Computed values

Crystal; Symmetry; Functional; Result
DyAl3(BO3)4; R32; r2SCAN; "average phonon frequency of the Dy atoms 124 cm^-1; average phonon frequency of the Al atoms 421 cm^-1; average phonon frequency of the B atoms 919 cm^-1; average phonon frequency of the O atoms 554 cm^-1"
hexagonal ordered W₀.₅Mo₀.₅Se₂; No. 187; r2SCAN+rVV10; "average phonon frequency of the W atoms 167 cm^-1; average phonon frequency of the Mo atoms 234 cm^-1; average phonon frequency of the Se atoms 196 cm^-1"